crystal	system	method	remark	result
β-Si3N4(0001) with 6.0 Si-H and 6.0 NH per nm²	etch step (*N)2(*NH)SiH + H2O(g) → (*N)2(*NH)Si(OH) + H2(g) (H2O replacing H), 1.50 nm² cell	r2SCAN+rVV10	-	highest occupied orbital energy of the initial slab on the absolute vacuum scale -5.15 eV; LUMO level of the slab before the etch step (E_vac = 0) -0.64 eV; outward dipole moment of the cell at the TS relative to the unreacted surface -0.10 e Å
hydrogen-covered (111) surface of silicon	reaction SnCl2(g) + H* → SnHCl2* (insertion in a surface bond) at a surface Si atom, in-plane supercell area of 1.15 nm²	r2SCAN+rVV10	its k-points omit Γ, so the gap may be too wide	top of the slab's occupied states referenced to vacuum before the step -5.00 eV; vacuum-aligned lowest empty level of the slab before the surface reaction -3.74 eV